First-principles data

We ran DFT-PBE on cubic Li₃AgF₄ [Im-3m, No. 229] (remark: doubtful: the cell and its end members may not have kept one structure) and found that its excess enthalpy over a mechanical mixture of Pm-3m AgF and Pm-3m LiF is 132.9 meV atom⁻¹.

When LiAgF2 [P4/mmm] is calculated with revPBE+D3(BJ) (remark: doubtful: it includes the strain energy of another functional's geometry), the excess enthalpy over a mechanical mixture of Pm-3m AgF and Pm-3m LiF is 158.1 meV atom⁻¹.